When In on Hf's site in HfO2 (space group Pca21) (net spin 1 μB at charge 0 and 0 μB at charge -1) is calculated with hybrid DFT (HSE06) (remark: the same atoms are lower as another defect; the host itself traps this carrier about as well), the transition level above valence band (0/-1) is 0.62 eV and the transition level below conduction band (0/-1) is 5.47 eV.
When a C atom (in C7H9Mn; bonded to 2 H and 2 C) of the adsorbed product of the step O-H* + Mn(EtCp)2 → O-Mn(EtCp)* + EtCpH on α-cristobalite SiO2(101) slab with single (Q3) silanols at a coverage of 4.9 nm⁻² (θ = 0.61 nm⁻²) is calculated with PBEsol ΔSCF on r2SCAN+rVV10 geometries (remark: its lab check passed, but had no case like this; the product may have lower forms), the core-level C 1s binding energy (from the vacuum level of the adsorbate-free surface, calibrated to one measured line) is 290.12 eV.